Calculated properties

Task: estimate the PET-MAD-S 1.6 (machine-learned potential) result for Ti3Nb3C2 (Pmm2).
Answer: K0 154 GPa

Q: What does PET-MAD-S 1.6 (machine-learned potential) give for CsKZn2As2 (P-3m1)?
A: The K0 is 35 GPa.

Q: What does DFT-HSE06 give for Ti3AgAl4 (P2/m)?
A: The K0 is 115 GPa.

Task: estimate the DFT-PBEsol result for MgCdSSe (Cm).
Answer: K0 54 GPa

Task: estimate the MACE-MPA-0+D3(BJ) (machine-learned potential) result for IrPS3Se (C2/m).
Answer: K0 41 GPa

Task: estimate the PET-OMat-S+D3(BJ) (machine-learned potential) result for LaH2I (P-3m1).
Answer: K0 34 GPa

Q: What does PET-OMat-S+D3(BJ) (machine-learned potential) give for BaBrI (P-62m)?
A: The K0 is 28 GPa.

Q: What does DFT-PBEsol give for CoPdNi2 (P-6m2)?
A: The K0 is 220 GPa.